Calculated properties

K2Mg3O4 (C2/c, #15) was studied in r²SCAN, where its volume per atom equals 15 Å3/atom.
Within r²SCAN, RhPd2Ga3 (P4/mmm, #123) is found to have a volume per atom of 14 Å3/atom.